Calculated properties

crystal  space group  system  theory  remark  result
TiAl  P4/mmm  N trapped at a vacancy of Al, N next to 1 Al and 4 Ti  r2SCAN  run without spin, though r2SCAN would give the crystal moments  QTAIM atomic charge q(N) -2.01 e; QTAIM atomic basin volume of N 13.5 Å^3
2H-WS2  P63/mmc  Cl on S's site next to N on S's site, 2H polytype, at the measured lattice, charge 0, atom: N with 3 W at 2.00 to 2.01 Å, part of the defect  r2SCAN  -  QTAIM atomic charge of N in the ground state -1.26 e
bare Si(100) p(2×2) surface with tilted dimers  -  N atom (bonded to 2 C and Zr, and to Si of the surface; one of 2 alike) of intact adsorbed ZrCp(NMe2)3, coverage 0.85 per nm²  r2SCAN on r2SCAN+rVV10 geometries  partly dissociated, with a bond stretched by over 18%  Q<sub>Bader</sub> of N (ground state) -1.47 e; Bader charge of N with the core hole (hole charge included) -1.32 e; Bader electron gain ΔN of the adsorbate in response to core ionization (overestimates the transferred charge) 0.22; range of initial-state N 1s core-level shifts among like atoms (max − min) 0.09 eV
clean C54 TiSi<sub>2</sub>(001) surface  -  N atom (bonded to 3 H, and to Ti of the surface) of intact adsorbed NH3, coverage 0.64 per nm²  r2SCAN on r2SCAN+rVV10 geometries  the thin slab distorts; the surface is metastable, as it has a lower form  Q<sub>Bader</sub> of N (ground state) -1.31 e; Bader charge of N with the core hole (hole charge included) -1.46 e; Bader electron gain ΔN of the adsorbate in response to core ionization (overestimates the transferred charge) 0.56
adsorbate-free wurtzite-type ZnO(10-10)  -  N atom (in C9H24HfN3; bonded to 2 C and Hf) of the adsorbed product of the step Hf(NEtMe)4 → Hf(NEtMe)3* + NEtMe*, coverage 0.75 per nm²  r2SCAN on r2SCAN+rVV10 geometries  the product may have lower forms  Q<sub>Bader</sub> of N (ground state) -1.31 e; Bader charge of N with the core hole (hole charge included) -1.21 e; Bader electron gain ΔN of the adsorbate in response to core ionization (overestimates the transferred charge) 0.26
am-SiO<sub>2</sub> with a surface OH concentration of 4.1 per nm²  -  N atom (in a molecule with no bond to the surface; bonded to H and 2 C) of intact adsorbed pyrrole, coverage 0.69 per nm²  r2SCAN on r2SCAN+rVV10 geometries  one small patch, and a learned potential made the glass; the surface is metastable, as it has a lower form  Q<sub>Bader</sub> of N (ground state) -1.37 e; Bader charge of N with the core hole (hole charge included) -1.26 e; Bader electron gain ΔN of the adsorbate in response to core ionization (overestimates the transferred charge) 0.07
Ir(111), with a quarter layer of O in fcc hollows (2×2)  -  N atom (bonded to H and 2 Si; donating an H bond to O) of intact adsorbed SiMe3(NHSiMe3), coverage 0.98 per nm²  r2SCAN on r2SCAN+rVV10 geometries  -  Q<sub>Bader</sub> of N (ground state) -1.96 e; Bader charge of N with the core hole (hole charge included) -1.57 e; Bader electron gain ΔN of the adsorbate in response to core ionization (overestimates the transferred charge) 0.31
clean (0001) face of Al<sub>2</sub>O<sub>3</sub> in the alpha phase  -  N atom (bonded to 2 C and Si, and to Al of the surface) of intact adsorbed SiH3(NiPr2), coverage 0.73 per nm²  r2SCAN on r2SCAN+rVV10 geometries  at best metastable, as a reacted form is lower  Q<sub>Bader</sub> of N (ground state) -1.56 e; Bader charge of N with the core hole (hole charge included) -1.36 e; Bader electron gain ΔN of the adsorbate in response to core ionization (overestimates the transferred charge) 0.12
amorphous Si<sub>3</sub>N<sub>4</sub> slab terminated by NH<sub>2</sub> (4.3 nm⁻²) and NH (4.3 nm⁻²)  -  surface N atom (bonded to 2 H and 2 Si; donating an H bond to Cl; 1.0 Å below the adsorbate-free surface's top heavy atom) beside reacted HCl (split into Cl (with no bond to the surface) and H (on N)), coverage 0.86 per nm²  r2SCAN on r2SCAN+rVV10 geometries  one small patch, and a learned potential made the glass; the surface is metastable, as it has a lower form; other products may be lower  Q<sub>Bader</sub> of N (ground state) -1.79 e; Bader charge of N with the core hole (hole charge included) -1.53 e
aluminum nitride (AlN)  -  point defect Li<sub>Al</sub>, charge -2, atom: N with 3 Al at 1.81 to 1.82 Å and 1 Li at 2.02 Å, 2.0 Å from the defect  r2SCAN  -  QTAIM atomic charge of N in the ground state -2.35 e; Bader charge difference Δq of N (defective minus pristine crystal) 0.05 e
GaN(10-10) fully covered with Ga-NH<sub>2</sub> and N-H groups (one NH<sub>2</sub> per top Ga, one H per top N)  -  surface N atom (bonded to H and 3 Ga; donating an H bond to N; 1.8 Å below the surface's top heavy atom; one of 6 alike)  r2SCAN on r2SCAN+rVV10 geometries  -  Q<sub>Bader</sub> of N (ground state) -1.51 e; Bader charge of N with the core hole (hole charge included) -1.32 e
nickel silicide (NiSi)  Pnma  nitrogen trapped by the nickel vacancy, N next to 3 Si and 1 Ni  r2SCAN  -  QTAIM atomic charge q(N) -2.19 e; QTAIM atomic basin volume of N 12.6 Å^3